Calculated properties

bare Ru(0001), surface Ru atom (bonded to H and 9 Ru, and to Se of the adsorbate; 0.1 Å above the adsorbate-free surface's top heavy atom; one of 2 alike) beside reacted H2Se (split into Se (on Ru) and 2 × H (on Ru)), coverage 0.99 per nm² by RPBE ΔSCF on r2SCAN+rVV10 geometries (remark: its lab check passed, but had no case like this; other products may be lower) -> Ru 3d5/2 binding energy (referenced to the Fermi level, calibrated to one measured line) 279.77 eV, ruthenium 3d5/2 core-electron binding energy shift (ΔCEBE) from the same level in the substrate -0.23 eV
clean RuAl(110), surface Ru atom (bonded to H, 6 Al and 4 Ru, and to C and B of the adsorbate; 0.1 Å above the adsorbate-free surface's top heavy atom; one of 2 alike) beside intact adsorbed BMe3, adsorbate coverage of 1.00 per nm² by RPBE ΔSCF on r2SCAN+rVV10 geometries (remark: its lab check passed, but had no case like this; its calibration, in a metal, may not carry over) -> Ru 3d5/2 binding energy (referenced to the Fermi level, calibrated to one measured line) 278.89 eV